Q: What does r2SCAN+rVV10 give for Na3NpO4(OH)2·6H2O (space group C2/c)?
A: The exfoliation energy without relaxing the layer is 52.2 meV/Å², the layer spacing in the crystal is 5.03 Å and the shortest contact between layers is 1.77 Å.

Task: estimate the r2SCAN result for a (102)-oriented surface of NdBi<sub>2</sub>O<sub>4</sub>Cl (space group No. 123) (top layer O, then O and Bi).
Answer: surface energy 0.58 J/m²